{"formula": "AgPd", "sg": "I41/amd", "xc": "WC", "remark": "doubtful", "average Fermi velocity [10⁵ m/s]": 5.014}
{"formula": "B2 MnPd", "sg": "Pm-3m", "case": "+2.4% biaxial strain in the (001) plane", "xc": "TM", "remark": "not the ground state; doubtful", "average Fermi velocity [10⁵ m/s]": 6.147, "strain energy [meV/atom]": 0.972}
{"formula": "Ba2CoGa", "sg": "R3m", "case": "using the Ba2PtGa cell parameters", "xc": "hybrid DFT (HSE06)", "remark": "doubtful", "average Fermi velocity [10⁵ m/s]": 2.581}
{"formula": "L12 Pt3Ag", "sg": "Pm-3m", "case": "+1% uniaxial strain along [110]", "xc": "hybrid DFT (HSE06)", "average Fermi velocity [10⁵ m/s]": 5.498, "strain energy [meV/atom]": 0.776, "stress along the uniaxial loading direction (positive for tension) [GPa]": 1.455}
{"formula": "YCuP2", "sg": "I-4m2", "xc": "DFT (r2SCAN)", "remark": "doubtful", "average Fermi velocity [10⁵ m/s]": 4.871}
{"formula": "cadmium silicon diarsenide (CdSiAs2)", "sg": "P-4m2", "xc": "DFT (LDA)", "average Fermi velocity [10⁵ m/s]": 3.122}
{"formula": "ordered In0.75Ga0.25", "sg": "I4/mmm", "xc": "DFT (r2SCAN)", "remark": "doubtful", "average Fermi velocity [10⁵ m/s]": 14.39}
{"formula": "CaPtAs", "sg": "P-6m2", "xc": "WC", "remark": "doubtful", "average Fermi velocity [10⁵ m/s]": 6.054}
{"formula": "Sn2GeSi", "sg": "Cm", "xc": "hybrid DFT (HSE06)", "remark": "doubtful", "average Fermi velocity [10⁵ m/s]": 9.417}
{"formula": "Mg2ZnIn", "sg": "Cmmm", "case": "on the lattice of Mg2AuIn", "xc": "DFT (r2SCAN)", "remark": "doubtful", "average Fermi velocity [10⁵ m/s]": 10.27}
{"formula": "Ag2AlSn", "sg": "P4/mmm", "xc": "SCAN+rVV10", "remark": "doubtful", "average Fermi velocity [10⁵ m/s]": 11.34}
{"formula": "Pt3Cd", "sg": "Pm-3m", "xc": "DFT-PBEsol", "remark": "doubtful", "average Fermi velocity [10⁵ m/s]": 3.999}